Calculated properties

Calculations on the dissociation of adsorbed HI into adsorbed H and I on Rh(111) with 11.9 preadsorbed F atoms per nm² (cell cross-section 1.01 nm^2) with rev-vdW-DF2 (remark: this method missed its lab check on clean surfaces' barriers; no saddle, as the path falls straight to the products) yield a height of the proposed path's energy maximum above the individually adsorbed products of 0.64 eV.
Calculations on the reaction SiH2I2* → SiHI2* + H* on Si-terminated TaSi2(10-12) precovered with 3.9 N(CH3)2 per nm² (1.53 nm² cell) with RPBE//rev-vdW-DF2 (remark: the surface itself rearranges; the layer rearranges into a higher form than its reference, and a lower one may exist; the barrier may be far too high, as the top wasn't joined to the reactant; no saddle, as the path falls straight to the products) yield a height of the proposed path's energy maximum above the individually adsorbed products of 0.48 eV.
Calculations on the reaction HI* + F* → HF* + I* on Ru(0001) precovered with 11.8 F per nm² (1.02 nm² cell) with rev-vdW-DF2 (remark: this method missed its lab check on clean surfaces' barriers; an adsorbed state may be short-lived; the barrier may be far too high, as the top wasn't joined to the reactant; a lower path, on which other bonds change too, may exist; no saddle, as the path falls straight to the products) yield a height of the proposed path's energy maximum above the individually adsorbed products of 2.41 eV.
Calculations on the reaction N2O* → N2* + O* on Mo(110) precovered with 4.5 N(CH3)2 per nm² (1.12 nm² cell) with rev-vdW-DF2 (remark: this method missed its lab check on clean surfaces' barriers; the barrier may be far too high, as the path may not begin at the reactant's lowest pose; the barrier may be far too high, as the top wasn't joined to the reactant; no saddle, as the path falls straight to the products) yield a height of the proposed path's energy maximum above the individually adsorbed products of 3.68 eV.
Calculations on SiH3Cl* scission to SiH3* + Cl* over Ni-terminated δ-phase Ni2Si (100) (lattice axes b < a < c) carrying 5.7 preadsorbed CO per nm² (cell cross-section 1.05 nm^2) with r2SCAN+rVV10//rev-vdW-DF2 (remark: the same calculation in rev-vdW-DF2 missed its lab check on clean surfaces' barriers; the layer rearranges into a higher form than its reference, and a lower one may exist; the barrier may be too high, as the path starts above the reactants' lowest state; no saddle was found on the path) yield a height of the proposed path's energy maximum above the individually adsorbed products of 0.92 eV.